Simulation summary

According to HSE, SnHgPb2TeSe3 (Pm) (at 3 GPa) has a DOS within ~0.2 eV of E_F of 0.068 states/eV per atom.